First-principles data

1. monoclinic HfO2 [P21/c], Nb on Hf's site next to interstitial O, charge 0, spin 1/2, about C1 symmetry, nucleus: Nb with 7 O at 1.93 to 2.33 Å, part of the defect, 3.66 Å from the atom with the most spin: DD-PBE0 on HSE06 geometries (remark: this charge is never the stable one) net spin on the atom (in its Voronoi cell) -0.001 electrons
2. Si-I, Li<sub>i</sub>-Au<sub>Si</sub> associate, charge -1, spin 1/2, about C1 symmetry, nucleus: Si with 4 Si at 2.35 to 2.37 Å, 5.88 Å from the atom with the most spin: HSE06 net spin on the atom (in its Voronoi cell) 0.032 electrons, net s spin on the atom (in its PAW sphere) 0.003 electrons, net p spin on the atom (in its PAW sphere) 0.010 electrons, net d spin on the atom (in its PAW sphere) 0.002 electrons